We ran PBEsol on Zn solute substituting for Al at the 60° dislocation with Burgers vector 1/2⟨110⟩ in aluminum (Fm-3m, #225) (b = 1/2⟨110⟩, line direction ⟨110⟩, slip plane (111), defect spacing of 8.5 Å along the line) and found that its distance between Zn and its closest neighboring atom in the bulk is 2.83 Å and its net charge on the zinc atom from Löwdin population analysis, in the bulk is 1.23 e.